Computed values

r²SCAN+rVV10 predicts that Fm-3m NaBr(110) on P63/m Ba4Ta2O9(10-10) has a work of separation of 0.688 J/m², a shortest distance across of 2.29 Å and an interface dipole of 1.70 eV.

r²SCAN+rVV10 with HSE06 band edges gives cubic TmIn3(100)/cubic BaS(100), lattice match 2 (remark: this method failed a lab check: a barrier's change between two metals on one substrate; 4f levels left out) an electron barrier of 0.240 eV and a hole barrier of 2.82 eV.

r²SCAN+rVV10 gives the hexagonal GaS(0001)/orthorhombic LiC(112) interface, lattice match 4 a work of separation of 0.181 J/m², a shortest distance across of 3.01 Å and an interface dipole of -0.206 eV.

r²SCAN+rVV10 predicts that the cubic NaF(100)/cubic BaSe(100) interface, lattice match 2 has a work of separation of 0.357 J/m², a shortest distance across of 2.87 Å and an interface dipole of -0.868 eV.

r²SCAN+rVV10 with HSE06 band edges predicts that the Ta(110)/Al2O3(100) (β-gallia structure) interface has an electron barrier of 2.12 eV.

HSE06 with spin–orbit coupling gives an InxGa1−xSb (x = 0.625)/In0.4375Al0.375Ga0.1875Sb heterostructure grown on In0.25Al0.75Sb(001) an electron barrier from the first layer into the second of 0.424 eV, a hole barrier from the first layer into the second of 0.209 eV, a calculated first layer's gap of 0.177 eV and a calculated second layer's gap of 0.811 eV.

r²SCAN+rVV10 gives Mo(110) on Mg2SiO4(100) (olivine structure) (remark: this method failed a lab check: a work of adhesion's change between two substrates) a work of separation of 1.12 J/m², a work of adhesion (at most twice the metal's surface energy) of 1.12 J/m² and a contact angle of 132 degrees.

r²SCAN+rVV10 gives rock-salt TiC [Fm-3m] (partner: Ru(0001), face: (1 1 1)) a work of adhesion to Ru(0001) by r2SCAN+rVV10 of 2.62 J/m², a wetting ratio with Ru(0001) by r2SCAN+rVV10 of 0.41 and an energy of the interface with Ru(0001) by r2SCAN+rVV10 of 5.54 J/m².

r²SCAN+rVV10 predicts that the hexagonal Mg(0001)/rhombohedral Ni3C(10-14) interface has a work of separation of 2.98 J/m², a shortest distance across of 2.42 Å and a contact potential of -0.515 eV.

HSE predicts that tetragonal Sr2Cd2SbAsF2 [P4mm] has a calculated least direct gap of 1.42 eV and a calculated band gap with spin-orbit coupling of 1.25 eV.

r²SCAN+rVV10 predicts that the cubic MgO(100)/TiO2(100) (P4_2/mnm) interface has a work of separation of 0.927 J/m², a shortest distance across of 1.98 Å and an interface dipole of -2.56 eV.

r²SCAN predicts that tetragonal ScZrTiReOs2 [P4mm] has a formation energy of -0.43 eV/atom.

r²SCAN+rVV10 with HSE06 band edges gives cubic RbBr(100) on tetragonal AgYTe2(001) a valence offset (film less substrate) of -2.61 eV and a conduction offset (film less substrate) of 1.31 eV.

r²SCAN+rVV10 gives the cubic KCl(110)/cubic K2Se(110) interface a work of separation of 0.325 J/m², a shortest distance across of 3.06 Å and an interface dipole of 0.108 eV.

r²SCAN, harmonic gives LiHf3Re2 [P-3m1] a lowest optical phonon at Γ (negative if imaginary) by r2SCAN of 106 cm⁻¹, a highest phonon at Γ without the LO shift by r2SCAN of 426 cm⁻¹, a lowest phonon among the waves that double the cell (negative if imaginary) by r2SCAN of 57 cm⁻¹, a most imaginary phonon (negative, or 0 if there is none) by r2SCAN of 0 cm⁻¹, a top of the phonon spectrum by r2SCAN of 428 cm⁻¹ and a mean phonon frequency by r2SCAN of 170 cm⁻¹.

HSE06 with spin–orbit coupling gives an Al0.0625Ga0.9375As0.5625Sb0.4375/InxGa1−xAs (x = 0.5) heterostructure grown on InP(001) an electron barrier from the first layer into the second of -0.440 eV, a hole barrier from the first layer into the second of 0.328 eV, a calculated first layer's gap of 0.764 eV and a calculated second layer's gap of 0.652 eV.